substitutional Hf at the Ni site 0.1 Å below the Ni/Si-terminated NiSi(010) surface, shortest axis b, longest axis c, hafnium relaxes out of the lattice site / rev-vdW-DF2 (remark: this method missed its lab check on pure metals; metastable, as a structure with a displaced host atom lies lower) / Hf-on-Ni substitutional formation energy E_form with chemical potentials from the elemental solids (Ni ferromagnetic): 0.21 eV / segregation energy relative to the equivalent site 5.0 Å below the surface (negative if this site is favored): -1.95 eV
Cu in place of one Ni atom 1.4 Å below the Al-terminated NiAl(100) surface / RPBE on rescaled rev-vdW-DF2 geometries (remark: the same calculation in rev-vdW-DF2 missed its lab check on pure metals; the clean slab may be magnetic) / Cu-on-Ni substitutional formation energy E_form with chemical potentials from the elemental solids (Ni ferromagnetic): 0.86 eV
Zr substituting for one Ta atom at a depth of 4.2 Å in Si-terminated TaSi₂(10-12) / rev-vdW-DF2 (remark: this method missed its lab check on pure metals) / substitution energy E_sub (Zr on the Ta site, elemental solid reference states): -0.13 eV
Zn substituting for one Ni atom 1.7 Å beneath the (100) surface of ferromagnetic Ni / BEEF-vdW on rescaled rev-vdW-DF2 geometries (remark: the same calculation in rev-vdW-DF2 missed its lab check on pure metals) / Zn-on-Ni substitutional formation energy E_form with chemical potentials from the elemental solids (Ni ferromagnetic): -0.38 eV / segregation energy relative to the equivalent site 5.2 Å below the surface (negative if this site is favored): 0.06 eV
single Ni-for-Ti substitution in the top atomic plane of the Si/Ti-terminated C54-TiSi₂(131) slab, indices refer to a cell with a < b < c / BEEF-vdW on rescaled rev-vdW-DF2 geometries (remark: the same calculation in rev-vdW-DF2 missed its lab check on pure metals) / substitution energy relative to bulk Ti and ferromagnetic bulk Ni: -0.03 eV / segregation energy relative to the equivalent site 4.6 Å below the surface (negative if this site is favored): -1.71 eV
Nb in place of one Si atom 5.1 Å below the Si/Ti-terminated Ti5Si3(0001) surface / rev-vdW-DF2 (remark: this method missed its lab check on pure metals) / substitution energy E_sub (Nb on the Si site, elemental solid reference states): 3.31 eV
substitutional Sc at the Ir site 0.3 Å below the Al/Ir-terminated IrAl(110) surface / BEEF-vdW on rescaled rev-vdW-DF2 geometries (remark: the same calculation in rev-vdW-DF2 missed its lab check on pure metals) / substitution energy E_sub (Sc on the Ir site, elemental solid reference states): -0.18 eV / segregation energy relative to the equivalent site 4.4 Å below the surface (negative if this site is favored): -1.55 eV
one Zr atom filling a monovacancy 4.6 Å beneath the Ta(110) surface / rev-vdW-DF2 (remark: this method missed its lab check on pure metals) / substitution energy E_sub (Zr on the Ta site, elemental solid reference states): 0.47 eV
Rh in place of one Ta atom 4.0 Å below the Al-terminated Al3Ta(110) surface / rev-vdW-DF2 (remark: this method missed its lab check on pure metals) / substitution energy E_sub (Rh on the Ta site, elemental solid reference states): -0.41 eV
substitutional Ta at a top-layer Si site of the Si-terminated ZrSi₂(021) surface, cell axes ordered c < a < b / r2SCAN+rVV10 on rescaled rev-vdW-DF2 geometries (remark: the same calculation in rev-vdW-DF2 missed its lab check on pure metals) / substitution energy E_sub (Ta on the Si site, elemental solid reference states): 3.02 eV / segregation energy relative to the equivalent site 5.6 Å below the surface (negative if this site is favored): 1.11 eV
substitutional Zr at a top-layer Si site of the Si-terminated PtSi(011) surface, unit cell with b < a < c / rev-vdW-DF2 (remark: this method missed its lab check on pure metals) / substitution energy E_sub (Zr on the Si site, elemental solid reference states): 0.15 eV / segregation energy relative to the equivalent site 5.1 Å below the surface (negative if this site is favored): -0.16 eV
substitutional lithium on an hafnium site in a-Hf₄₁Si₁₁N₄₈, site-averaged / r²SCAN (remark: not checked against measurements; a learned potential made the glass) / formation energy of the substitutional atom, bulk Li and Hf references: 1.35 eV